First-principles data

LAK on r2SCAN geometries gives an In atom (neighbours O at 2.11, 2.16, 2.17, 2.23, 2.39 and 2.41 Å; nearest metal Ga at 3.06 Å; 3.08 Å from the defect) at interstitial H (charge +1; as a hydroxyl; nearest metals Ga at 2.5 Å, In at 2.6 Å, In at 2.8 Å, In at 3.1 Å and In at 3.3 Å) in In-Ga-Zn oxide (amorphous, 3:2:1 metal atomic ratio) (remark: such values missed their lab check, which had only other elements; a learned potential made the glass) a ¹¹⁵In quadrupolar coupling constant C_Q of 298 MHz and a η (EFG) of 0.54.

r2SCAN on HSE06 geometries predicts that the F_O-F_O complex in zircon-type HfSiO4 (charge +1, spin 1/2, about C2 symmetry, nucleus: F with 1 Si at 1.79 Å and 2 Hf at 2.22 to 2.35 Å, part of the defect, 1.79 Å from the atom with the most spin, mean of 2 alike) (remark: this charge is never the stable one; in a test radical the isotropic part was over 25% off the all-electron value) has a ¹⁹F isotropic hyperfine interaction A_iso of 946 MHz and a ¹⁹F dipolar hyperfine coupling T (A∥ = A_iso + 2T) of 151 MHz.

RPBE//r2SCAN+rVV10 predicts that the ligand transfer F* + SnCl4 → Cl* + SnFCl3, which hands Cl to a top Hf atom (originally bonded to 5 F and 3 O) on fluorinated monoclinic HfO2(-111), with 18.3 F per nm² (1.31 nm² cell) (remark: r2SCAN+rVV10 missed its lab check on barriers; a higher saddle may lie on the way; a lower path may exist; a more strongly bound state lies off this path; the saddle may be that of another motion; the starting site has a lower form; the surface is metastable, as it has a lower form) has an overall activation energy with desorption included, taken as the largest climb from any state to a later one of 1.50 eV.

HSE06-D3(BJ)//r2SCAN+rVV10 with a ωB97M-V cluster correction gives the reaction N-H* + Nb(OEt)5 → N-Nb(OEt)4* + EtOH (first ligand exchange) on (0001)-oriented beta-Si3N4 with surface concentrations of 6.0 NH2/nm2 and 6.0 NH/nm2 (lateral cell size 1.50 nm²) (remark: not checked against measurements) a binding energy of the reactant to the surface (negative if bound) of -1.42 eV, an E(separated products) − E(separated reactants) of -0.24 eV, a reaction energy ΔE from non-interacting reactants to adsorbed products, desorption not included of -0.79 eV and a desorption energy of the gas-phase product of 0.56 eV.